Computed values

With r2SCAN+U, we obtain for Mn<sub>2</sub>O<sub>6</sub>TiV (space group P1) a crystal density of 4.70 g/cm^3. With DFT-PBEsol, we obtain for NaO<sub>4</sub>Pd<sub>2</sub> (space group Pm) a crystal density of 5.39 g/cm^3.